{"formula": "C4H8N10O8", "sg": "#2", "case": "pressure: 2 GPa", "xc": "r2SCAN+D4", "remark": "doubtful", "hole mass (harmonic mean over directions) [m_e]": 4.221}